DFT results

SnHg₃Se₄(100) surface (I-42m), 12.5 Å slab / DFT (r2SCAN) / electron affinity χ: 4.32 eV